Simulation summary

SevenNet-l3i5 (machine-learned potential) gives Ag3Ni2In (P-6m2) (+1% biaxial strain in the (0001) plane) a V/N of 16.7 A^3/atom.